Simulation summary

wurtzite beryllium oxide, (Vac_Be + Vac_O) complex, charge 0, atom: Be with 3 O at 1.54 to 1.56 Å, 2.0 Å from the defect by PBEsol ΔSCF on r²SCAN geometries (remark: such values missed their lab check, which had only other elements) => Be 1s BE shift vs. pristine crystal 0.90 eV